Calculated properties

## tetragonal Sc2SrBa2O6 in #139
DFT (r2SCAN) results
mass density: 5.18 g/cm^3
energy relative to competing phases: -5 meV/atom
cohesive energy: 6.18 eV/atom